[DFT-PBEsol] ordered Cd₀.₂Zn₀.₈S [R3m, #160], biaxially strained by +2.4% in the (101̄0) plane, cell otherwise fixed: electron effective mass = 0.15 mₑ
[DFT-PBE] ordered K₀.₅Na₀.₅HSe [Pm, #6], fixed KNaH₂S₂ cell: electron effective mass = 0.31 mₑ
[DFT (LDA)] Sn₂Zn₃SeTe₄ [Cm, #8] (remark: doubtful: the gap is so narrow that the bands may be inverted): electron effective mass = 0.32 mₑ
[WC] ZrCoBi [F-43m]: electron effective mass = 1.70 mₑ
[mBJ] rutile-type vanadium(II) fluoride, ε_biax = -1% in the (001) plane: electron effective mass = 1.79 mₑ
[r2SCAN+SOC] cubic aluminum antimonide, biaxially strained by +3% in the (111) plane, cell otherwise fixed: electron effective mass = 0.17 mₑ [experiment: unstrained AlSb (zincblende, F-43m): electron mass 0.4 m_e]
[DFT-r2SCAN] HfSnO4 [I41/a], at 12 GPa: electron effective mass = 0.43 mₑ
[DFT-PBEsol] GeInSbTe₄, freestanding sheet: electron effective mass = 0.24 mₑ